DFT results

MgCdSi₂P₄ [I4̄, no. 82], (001)-oriented surface, a half layer of P termination above CdSi and, on the other side, a half layer of P termination above MgSi by r2SCAN => avg. surface energy γs 1.16 J m⁻², filled surface-state position with respect to the VB maximum 0.82 eV, energy of the lowest unoccupied surface state below the CBM 0.52 eV, mean tensile surface stress averaged over in-plane directions 1.5 N/m
Zr3Ge [P42/n], dilute Sb solute by r2SCAN (remark: it replaces Ge; with a chemical potential of -2.42 eV for the replaced atom) => heat of solution ΔH_sol from the pure element -2.23 eV
vanadium metal [Pmma, no. 51], (210)-oriented surface, V termination above V by r2SCAN => surface energy 2.57 J m⁻² [lab value: V (bcc, Im-3m): mean surface energy 2.5 J/m²]
wurtzite gallium mononitride, Ga-site Mg adjacent to Ga-site Sn (MgGa–SnGa) by HSE06 => spin magnetic moment in the 0 charge state 0 μB